Q: What does PET-MAD-S 1.6 (machine-learned potential) give for KAlSiO4 [I-4]?
A: The shear modulus (Hill average) is 14.02 GPa, the Young's modulus (Hill average) is 39.08 GPa, the elastic constant C11 is 129.2 GPa, the elastic constant C12 is 15.19 GPa, the elastic constant C13 is 42.56 GPa and the elastic constant C33 is 93.21 GPa.

Q: What does PET-MAD-S 1.6 (machine-learned potential) give for Zn2SeTe [R-3m]?
A: The shear modulus (Hill average) is 34.06 GPa, the Young's modulus (Hill average) is 87.56 GPa, the elastic constant C11 is 112.2 GPa, the elastic constant C12 is 47.29 GPa, the elastic constant C13 is 44.27 GPa and the elastic constant C33 is 116.6 GPa.

Q: What does SevenNet-0 (machine-learned potential) give for Cu2ZnHfS4 [I-42m]?
A: The shear modulus (Hill average) is 18.14 GPa, the Young's modulus (Hill average) is 50.01 GPa, the elastic constant C11 is 84.03 GPa, the elastic constant C12 is 66.03 GPa, the elastic constant C13 is 59.31 GPa and the elastic constant C33 is 82.12 GPa.

Task: estimate the GGA-PBEsol result for Zn2SnTe4 [P-42m].
Answer: shear modulus (Hill average) 19.03 GPa, Young's modulus (Hill average) 48.33 GPa, elastic constant C11 50.49 GPa, elastic constant C12 24.33 GPa, elastic constant C13 28.27 GPa and elastic constant C33 52.51 GPa